Task: estimate the r²SCAN ΔSCF on r²SCAN+rVV10 geometries result for a Ti atom (bonded to 4 N, and to O of the surface) of intact adsorbed Ti(NMe2)4 on hydroxylated monoclinic ZrO2(-111), with 4.5 bridging OH per nm² (coverage 0.75 per nm²) (remark: not checked against measurements; a bond of the surface opens; less sure for a transition metal in a compound).
Answer: core-level Ti 2p3/2 binding-energy shift (relative to Ti bonded to 4 N in gaseous Ti(NMe2)4) 0.32 eV, initial-state part of the Ti 2p3/2 shift (relative to Ti bonded to 4 N in gaseous Ti(NMe2)4) 1.53 eV and final-state (screening) part of the Ti 2p3/2 shift (relative to Ti bonded to 4 N in gaseous Ti(NMe2)4) -1.21 eV

Q: What does r²SCAN ΔSCF on r²SCAN+rVV10 geometries give for a Ti atom (bonded to 4 F, and to 2 O of the surface) of intact adsorbed TiF4 on monoclinic HfO₂(-111) hydroxylated to 2.3 bridged and 2.3 terminal OH groups/nm² (coverage 0.76 per nm²) (remark: not checked against measurements; less sure, as electrons probably drifted into a level that the hole pulls down; less sure for a transition metal in a compound)?
A: The shift in Ti 2p3/2 core ionisation energy relative to titanium attached to 4 F in TiF₄ gas is -3.13 eV and the final-state effect on the Ti 2p3/2 core-electron binding energy shift from Ti bonded to 4 F in gaseous TiF₄ is -2.65 eV.

Q: What does PBEsol ΔSCF on r²SCAN+rVV10 geometries give for a surface Ti atom (bonded to H and 5 N; 0.1 Å below the adsorbate-free surface's top heavy atom) beside intact adsorbed AlHMe2 on bare TiN(100) (coverage 0.86 per nm²) (remark: its lab check passed, but had no case like this)?
A: The Ti 2p3/2 CLS relative to the substrate component is -0.03 eV.

Q: What does PBEsol ΔSCF on r²SCAN+rVV10 geometries give for a surface Ti atom (bonded to 5 O, and to N of the adsorbate; 1.5 Å below the adsorbate-free surface's top heavy atom) beside intact adsorbed trimethyl(pyrrolidino)silane on hydroxylated anatase TiO₂ (001) facet with 4.7 singly coordinated OH groups per nm² (coverage 0.78 per nm²) (remark: its lab check passed, but had no case like this; the real surface's full reconstruction is left out; at best metastable, as a reacted form is lower; less sure for a transition metal in a compound)?
A: The Ti 2p3/2 CLS relative to the substrate component is -0.16 eV.

Q: What does r²SCAN ΔSCF on r²SCAN+rVV10 geometries give for a surface Ti atom (bonded to 8 Si, and to Br of the adsorbate; 0.1 Å above the adsorbate-free surface's top heavy atom; one of 2 alike) beside reacted SiBr4 (split into Br2Si (on Si and Ti) and 2 × Br (on Ti)) on bare TiSi₂ (001) substrate (C54 phase) (coverage 0.64 per nm²) (remark: its lab check passed, but had no case like this; the thin slab distorts; the surface is metastable, as it has a lower form; other products may be lower)?
A: The Ti 2p3/2 CLS relative to the substrate component is 0.79 eV, the initial-state part of BE(Ti 2p3/2) − BE(substrate Ti 2p3/2) is 1.04 eV and the final-state (screening) contribution to the Ti 2p3/2 binding energy shift from the substrate line is -0.25 eV.